First-principles data

Task: estimate the HSE06 result for a Si vacancy with added 3 H near the interface of Si3N4 on Si(001) (3.8 Å into the Si from interface 1) (remark: one site in one model; the defect moves or rebonds away from this site; includes a wider rearrangement of the stack; not checked against measurements).
Answer: binding energy (positive if bound) relative to 3 separate atoms of interstitial H 8.5 Å into the Si (Fermi level at the CBM of Si) 5.60 eV